Calculated properties

transition-state theory on r2SCAN+rVV10 gives the reaction O-H* + Si2Cl6 → O-Si(SiCl3)Cl2* + HCl (first ligand exchange; SiCl3 = trichlorosilyl) on silanol-terminated SiO$_{2}$(101) in the α-cristobalite structure, α$_{OH}$ = 4.9 OH/nm² (single silanols only) (surface supercell of 1.63 nm²) (remark: this method missed its lab check on barriers) a common logarithm of the barrier-crossing frequency per free site, in s⁻¹, from the gas at 1 Torr and 100 °C of -2.5, a common logarithm of the barrier-crossing frequency per free site, in s⁻¹, from the gas at 1 Torr and 200 °C of -2.2, a common logarithm of the barrier-crossing frequency per free site, in s⁻¹, from the gas at 1 Torr and 300 °C of -1.9, a common logarithm of the barrier-crossing frequency per free site, in s⁻¹, from the gas at 1 Torr and 400 °C of -1.7, a base-10 logarithm of the rate constant (s⁻¹) at 100 °C, with the adsorbed state as the initial state of 2.7 and a base-10 logarithm of the rate constant (s⁻¹) at 200 °C, with the adsorbed state as the initial state of 4.6.